First-principles data

Compound & Space group & Functional & Remark & ΔE$_f$ [eV/atom] \\
\hline
WRuN2 & P3m1 & hybrid DFT (HSE06) & doubtful: it relaxed to a cell whose proportions differ from the given one's by over 8% & 0.2 \\
ordered Ta$_{0.5}$Nb$_{0.5}$PtPd$_4$ & C2/m & r2SCAN-L & - & -0.4 \\
YCu$_4$Ga intermetallic & Cmmm & vdW-DF2 & doubtful: it includes the strain energy of another functional's geometry & -0.2 \\
Fr2Rb2Cu3AgTe4 & Cm & SCAN+rVV10 & doubtful: it includes the strain energy of another functional's geometry & -0.6 \\